| crystal | space group | method | result |
|---|---|---|---|
| filled skutterudite BaRu₄Sb₁₂ | - | r²SCAN | density ρ 8.04 g/cm3; signed distance to the hull of all other phases (positive above) -25 meV per atom; cohesion energy 3.77 eV per atom; electronic density of states at the Fermi level N(EF) 0.38 per eV per atom |
| NaZn(SO₄)F | C2/c | r²SCAN | density ρ 3.65 g/cm3; signed distance to the hull of all other phases (positive above) -10 meV per atom; cohesion energy 4.17 eV per atom |